Calculated properties

| Crystal | Symmetry | System | Method | Result |
|---|---|---|---|---|
| Mg2ZnO3 | Immm | at 8 GPa | r2SCAN meta-GGA | longest Zn–X distance (X = first-shell neighbor) 2.114 Å; ΔV/V0 -4.027 % |
| MgZn4SeTe4 | Imm2 | - | r2SCAN meta-GGA | longest Zn–X distance (X = first-shell neighbor) 2.646 Å |
| SrCaY2Au4Zn4 | C2/m, monoclinic | (001) plane strained biaxially by +1.2% | r2SCAN meta-GGA | longest Zn–X distance (X = first-shell neighbor) 2.627 Å; lattice strain perpendicular to the (001) planes -1.125 % |
| ordered Mg0.5Zn0.5O | Pmmn, orthorhombic | pressurized to 4 GPa | r2SCAN meta-GGA | longest Zn–X distance (X = first-shell neighbor) 2.138 Å; ΔV/V0 -2.107 % |